We ran DFT-LDA on monoclinic AlIn2N3 (#15) and found that its hole mass (harmonic mean over directions) is 0.744 m_e.

We ran BLYP+D3 on KGe3P3 (Pmc21) (+2.4% biaxial strain in the (001) plane) and found that its volume is 27 Å³ per atom.

When rhombohedral GaInO3 (#161) is calculated with DFT (PBEsol), the lattice constant a is 5.261 Å, the lattice constant c is 13.80 Å, the density is 7.003 g/cm³, the mean distance to the nearest neighbour is 1.978 Å, the shortest distance from In to its first shell of neighbours is 2.114 Å and the longest distance from In to its first shell of neighbours is 2.250 Å.

We ran EAM (force field) on rhombohedral Al2Cu3Pt3 (#166) (remark: without LO-TO splitting) and found that its highest zone-center phonon is 299 cm⁻¹.

When a freestanding sheet of GaTe (in the unit cell of GaSe) is calculated with PBE+D3(BJ), the hole mass (harmonic mean over directions) is 0.173 m_e.

When hexagonal SnSi2 (#191) is calculated with DFT (PBEsol), the formation energy is 0.4 eV per atom.

We ran DFT (PBEsol) on trigonal AlAuCo (#156) and found that its volume is 14 Å³ per atom.

When rhombohedral CuBa2B6O12 (#148) is calculated with DFT (PBEsol), the volume is 11 Å³ per atom.

When HgSiNP (P3m1) (-0.75% uniaxial strain along [11-20]) is calculated with DFT (PBE), the lattice constant a is 3.638 Å, the lattice constant c is 6.199 Å, the density is 6.426 g/cm³, the mean distance to the nearest neighbour is 2.000 Å, the shortest distance from N to its first shell of neighbours is 1.677 Å and the longest distance from N to its first shell of neighbours is 1.677 Å.

We ran SevenNet-l3i5 (machine-learned potential) on rhombohedral TiSnO2 (#166) and found that its lowest optical phonon at the zone centre (negative if imaginary) is -158.9 cm⁻¹.

We ran DFT (PBE) on trigonal ordered Sc0.5Al0.5N (#156) (at p = 15 GPa) and found that its volume is 11 Å³ per atom.

When trigonal ordered CdSe0.25Te0.75 (#156) ((0001) plane strained biaxially by +2%, remaining dimensions unchanged) is calculated with HSE06@PBE, the theoretical band gap is 1.0 eV.